Simulation summary

Formula  Symmetry  Case  Method  Remark  Defect formation energy [eV]
Ta2Nb  #139  neutral O interstitial defect, supercell size: 27 atoms, chemical potential limit: Nb-rich  BEEF-vdW  doubtful: it includes the strain energy of another functional's geometry  -3.42
Zr6RhAs2  #157  neutral Zr vacancy (13-fold site), vs. pure elements, 27 atoms/cell  mBEEF  doubtful: it includes the strain energy of another functional's geometry  2.89
Zr3Pd3NiAs4  Pm  neutral Ni-on-Zr antisite (next to 5 As, 1 Ni and 4 Pd), 33-atom cell, from the pure elements  SevenNet-l3i5 (machine-learned potential)  -  2.53
SrMgAl3  #119  neutral Mg vacancy, vs. pure elements, 45 atoms/cell  SevenNet-0 (machine-learned potential)  -  0.44
Hf3TaRu4  #123  neutral Ta vacancy, vs. pure elements, 32 atoms/cell  DFT-PBEsol  doubtful  2.03
La2Ni2AsP  #187  neutral Ni vacancy (next to 3 As), vs. pure elements, 24 atoms/cell  PET-OMat-S (machine-learned potential)  -  0.56
CrAsSe  #198  neutral Cr vacancy, vs. pure elements, 24 atoms/cell  DFT-PBEsol  -  2.20
Cd7HgS2Se6  #156  neutral Hg-on-S antisite (next to 3 Cd and 1 Hg), vs. pure elements, 32 atoms/cell  DFT-r2SCAN  -  3.40
TlCrC2O6  R-3  neutral C vacancy, 30-atom cell, from the pure elements  vdW-DF-C09  doubtful: it includes the strain energy of another functional's geometry  3.04
ZnV2O4  #156  neutral O vacancy (site 5 of 12), vs. pure elements, 42 atoms/cell  r²SCAN+rVV10  doubtful: it includes the strain energy of another functional's geometry  6.12
BaCaAu2As2  #164  neutral Ca-on-Ba antisite, vs. pure elements, 24 atoms/cell  r²SCAN+SOC  -  0.62
CoGeTe  #61  neutral Te vacancy, vs. pure elements, 24 atoms/cell  r²SCAN+rVV10  -  3.19